Computed values

bare Co(0001), surface Co atom (bonded to 9 Co, and to W of the adsorbate; 0.1 Å below the adsorbate-free surface's top heavy atom) beside reacted WOCl4 (split into Cl3OW (on Co) and Cl (on Co)), coverage 1.19 per nm² by r²SCAN on r²SCAN+rVV10 geometries (remark: other products may be lower) → Bader charge of Co (ground state) -0.26 e, Bader charge of Co (with the core hole, counting its charge) -0.31 e, local spin moment of Co (ground state) 1.46 μB, local spin moment of Co (with the core hole) 0.34 μB